Calculated properties

Q: What does a learned potential, which relaxed it where DFT didn't give for Ba3ScSbO6 (R-3c)?
A: The MLIP equilibrium volume V0 is 16.71 A^3/atom, the MLIP formation energy of the MLIP-relaxed structure is -2.804 eV per atom and the MLIP hull distance at the MLIP-optimized geometry is 192 meV atom⁻¹.

Q: What does LDA give for KNaMoO4 (Cmcm)?
A: The mean atomic volume is 15.6 A^3/atom.

Q: What does r2SCAN+rVV10 give for the (331) surface of BaSrPt (F-43m)?
A: The γ_surf is 0.57 J/m².

Q: What does r2SCAN give for Nb3CuPb (P4/nmm)?
A: The net spin moment is 0.00 μ_B/atom.

Q: What does r2SCAN give for Y3IrPt2Sn3 (P-62m)?
A: The net spin moment is 0.00 μ_B/atom.

Task: estimate the VASP (PBE) result for the (Cd, P) pair in the GaN host.
Answer: trap energy measured from the top of the valence band 0.8410 eV, temperature of the DLTS peak 553 K, EPL 2.29 eV and radiative electron capture coefficient 0.925 10⁻¹³ cm³/s

Q: What does r2SCAN give for CaThGe3 (Pmmn)?
A: The net spin moment is 0.00 μ_B/atom.

Q: What does r2SCAN give for ThNiCuGe2 (P4/nmm)?
A: The mean atomic volume is 17.1 A^3/atom.